Li2GaBS4 (I-4) / r2SCAN / density: 2.654 g/cm³ / mean distance to the nearest neighbour: 2.107 Å / lattice constant a: 5.475 Å / lattice constant c: 9.297 Å / mean distance from the Ga site to its 4 nearest neighbours: 2.284 Å
chalcostibite CuSbS2 (Pnma), -1.6% uniaxial strain along [010] / RS-DDH / computed smallest direct gap: 1.623 eV [measured: unstrained CuSbS2 (Pnma): smallest direct gap = 1.6 eV (300 K, optical absorption)]
Li2Zn2AsP (Cm) / vdW-DF-cx / computed band gap: 0.89 eV
orthorhombic V3Cr2W7 (Immm, orthorhombic), (100) biaxial strain, ε∥ = +3.6%, ε⊥ = 0 / LDA / density of states within about 0.4 eV of the Fermi level: 0.590 states/eV per atom
tetragonal MgHg2Zn2Te5 (I-4m2, tetragonal) / r2SCAN / hole mass (harmonic mean over directions): 0.191 m_e
rhombohedral ZnIn4Sb4S (R3m, rhombohedral) / PBEsol / energy of formation: -0.11 eV per atom
orthorhombic Zr4Pd4LiAg3 (Imm2, orthorhombic) / PET-OMat-S (machine-learned potential) (remark: doubtful: the cell and its end members may not have kept one structure) / energy of mixing from ZrPdAg and ZrPdLi in the I4mm structure: -4.617 meV/atom
α-beryllium sulfate / GW (G0W0@PBEsol) / computed smallest direct gap: 10.51 eV
monoclinic Ag6AsPS8 (Pm, monoclinic) / PBEsol / hole mass (harmonic mean over directions): 0.827 m_e / shear modulus (Hill average): 15.17 GPa / Young's modulus (Hill average): 41.86 GPa / highest zone-centre vibration of the computed cell: 500.1 cm⁻¹ / energy of mixing from Ag3PS4 and Ag3AsS4 in the Pmn21 structure: 1.125 meV/atom / Poisson's ratio (Hill average): 0.379
hexagonal TaNi5 (P-62m, hexagonal) / HSE06 (remark: without LO-TO splitting) / top optical phonon: 292 cm⁻¹
arsenopyrite-type iridium pernitride, ε_[010] = -1.2%, uniaxial / r2SCAN / lowest optical phonon at the zone centre (negative if imaginary): 177.8 cm⁻¹
Ga3NSbAs (Cc) / r2SCAN / density of states within about 0.4 eV of the Fermi level: 0.066 states/eV per atom / shear modulus (Hill average): 48.82 GPa / Young's modulus (Hill average): 121.9 GPa / highest zone-centre vibration of the computed cell: 587.8 cm⁻¹ / energy of mixing from Ga3NAs2 and Ga3NSb2 in the Imm2 structure: 20.32 meV/atom / Poisson's ratio (Hill average): 0.248
rhombohedral NaScPb2O6 (R3, rhombohedral) / PBEsol / shear modulus (Hill average): 49.79 GPa / Young's modulus (Hill average): 129.8 GPa / elastic constant C11: 190.8 GPa / elastic constant C12: 94.18 GPa / elastic constant C13: 69.83 GPa
cubic HfNb3C4 (Pm-3m, cubic) / PBEsol / energy of formation: -0.73 eV per atom
rock-salt TiC (Fm-3m), -1.5% uniaxial strain along [001] / r2SCAN / density of states within about 0.2 eV of the Fermi level: 0.127 states/eV per atom / Drude plasma energy (mean over directions): 3.792 eV / Drude plasma energy (in the basal plane): 3.819 eV / Drude plasma energy (along c): 3.736 eV / resistivity times mean free path, ρλ (mean over directions): 23.74 10⁻¹⁶ Ω m² / resistivity times mean free path, ρλ (in the basal plane): 23.39 10⁻¹⁶ Ω m²
orthorhombic PNO (I212121, orthorhombic), ε_[100] = -1.6%, uniaxial / PBEsol (remark: without LO-TO splitting) / top optical phonon: 1246 cm⁻¹
hexagonal RbBeSb (P-6m2, hexagonal) / AM05 / elastic Debye temperature: 249.2 K
LuZn3InO6 (R3m) / r2SCAN / mean electron mass: 0.23 electron masses
monoclinic Ag3Tl2BiO6 (C2/m, monoclinic) / PBE0-1/3+SOC / computed band gap: 3.42 eV
monoclinic Zr2HfNbSe8 (C2/m, monoclinic) / optB88-vdW / density of states within about 0.4 eV of the Fermi level: 0.361 states/eV per atom
orthorhombic TaSbV2O10 (Amm2, orthorhombic) / HSE06 / computed band gap: 3.12 eV
tetragonal Cu2IrGa (P4/mmm, tetragonal) / HSE06 / density of states within about 0.2 eV of the Fermi level: 0.179 states/eV per atom / mean Fermi velocity: 9.146 10⁵ m/s
B3 beryllium sulfide, (110) biaxial strain, ε∥ = +2%, ε⊥ = 0 / PET-MAD-S 1.6 (machine-learned potential) / energy relative to the unstrained cell: 8.463 meV/atom / mean in-plane stress, positive in tension: 4.461 GPa
tetragonal TaNi2Ag (P4/mmm, tetragonal) / MACE-MPA-0 (machine-learned potential) / elastic constant C44: 66.08 GPa / Poisson's ratio (Hill average): 0.336